Al$_2$Sc in Fd$\bar{3}$m, #227, freestanding NW (wire axis ∥ [110], D = 0.62 nm), 9-atom Al$_6$Sc$_3$ repeat unit
functional: r2SCAN
remark: not checked against measurements; magnetic here, unlike the bulk, perhaps spuriously
energy per atom relative to the bulk crystal at 0 K: 1.216 eV per atom
effective surface energy γ$_{eff}$ at 0 K (excess energy per nominal area): 1.68 J/m²

gaseous Mo(CO)3(PF3), name: tricarbonyl(trifluorophosphine)molybdenum
functional: binary-encounter-Bethe (BEB) theory on G0W0 levels//ωB97X-D3(BJ)
remark: not checked against measurements
10 eV total electron ionisation (EI) cross-section: 0.762 Å²
12 eV total electron ionisation (EI) cross-section: 1.69 Å²
15 eV total electron ionisation (EI) cross-section: 3.02 Å²
20 eV total electron ionisation (EI) cross-section: 6.64 Å²
30 eV total electron ionisation (EI) cross-section: 12.9 Å²
50 eV total electron ionisation (EI) cross-section: 18.7 Å²

monoclinic hafnia, niobium–fluorine complex (Nb$_{Hf}$–F$_{O}$), S = 1/2 center of charge -1 and roughly C1 symmetry, on the O site coordinated by 3 Hf at 2.08 Å on average
functional: HSE06
remark: this charge is never the stable one
spin population summed over all F atoms: 0.01 electrons
spin population summed over all Hf atoms: -0.12 electrons
spin population summed over all Nb atoms: 0.97 electrons
spin population summed over all O atoms: 0.13 electrons

gaseous P(NEt2)2(OH), name: bis(diethylamino)(hydroxy)phosphine
functional: G0W0@ωB97X-D3(BJ)//ωB97X-D3(BJ)
binding energy of occupied level 19, counted from the highest, with levels of like energy grouped: 18.1 eV
binding energy of occupied level 20, counted from the highest, with levels of like energy grouped: 19.1 eV

HZO in Pc, #7, vacancy–tantalum complex (V$_{O}$–Ta$_{Hf}$), polar orthorhombic phase, Hf and Zr in alternate (001) planes, charge -3, on the O site with 2 Zr at 2.04 to 2.16 Å and 1 Hf at 2.13 Å, atom: O with 1 Ta at 2.07 Å, 1 Zr at 2.08 Å and 1 Hf at 2.11 Å, 2.1 Å from the defect
functional: HSE06 ΔSCF on r2SCAN geometries
remark: such values missed their lab check
O 1s core-level shift relative to the same site in the perfect crystal: -0.65 eV
O 1s core-level binding energy shift relative to the average over O sites in the perfect crystal: -0.89 eV

Ta(CH$_3$)$_3$Cl$_2$ on Si-terminated TaSi$_2$(10$\bar{1}$2) with 13.8 H atoms per nm² preadsorbed, periodic surface cell of 1.53 square nanometres
functional: optB88-vdW//rev-vdW-DF2
remark: the same calculation in rev-vdW-DF2 missed its lab check on clean surfaces
ΔE$_{ads}$ (negative for stable adsorption): -0.74 eV

clean cobalt (0001) surface, reaction W(CO)5* → W(CO)4* + CO* (further dissociation; following W(CO)6 → W(CO)5* + CO*; the grafted W is bonded to three Co of the surface), 0.84 nm² simulation cell
functional: transition-state theory on RPBE//r2SCAN+rVV10
remark: not checked against measurements; the saddle may be that of another motion
log10(k/s⁻¹) from the start of the reaction path at 100 °C: 9.6
log10(k/s⁻¹) from the start of the reaction path at 200 °C: 10.4
log10(k/s⁻¹) from the start of the reaction path at 300 °C: 10.9
log10(k/s⁻¹) from the start of the reaction path at 400 °C: 11.2

an S vacancy with added O near the interface of amorphous SiO2 on monolayer MoS2, 1.5 Å into the monolayer MoS2 from interface 1
functional: r2SCAN+rVV10
remark: one site in one model; not checked against measurements
passivation reaction energy (negative = exothermic) with O$_2$ molecules as the reservoir, E$_F$ at mid-gap of monolayer MoS$_2$: -4.30 eV
passivation reaction energy (negative if exothermic) from H2O, releasing H2 (Fermi level at mid-gap of monolayer MoS2): -1.82 eV